Calculations on BaCaGe in Pnma with DFT (PBE) yield a ρ_calc of 4.10 g/cm3, an E_compound − E_competing phases of -30 meV per atom and an E_coh per atom of 3.10 eV/atom.
With r2SCAN+rVV10, we obtain for Ag₂BaZrS₄ in I4̄2m, No. 121 a ρ_calc of 4.80 g/cm3, an E_compound − E_competing phases of 89 meV per atom and an E_coh per atom of 4.66 eV/atom.